Simulation summary

CuIn2Bi2 (No. 15)
functional: DFT-r2SCAN
remark: doubtful
density of states within about 0.4 eV of the Fermi level: 0.374 states/eV per atom

Ba3Ti2SnO9 (No. 35), O_i (q = 0) defect, supercell of 30 atoms
functional: SCAN0
calculated widest gap near the Fermi level: 5.100 eV
calculated gap between filled and empty levels: 5.100 eV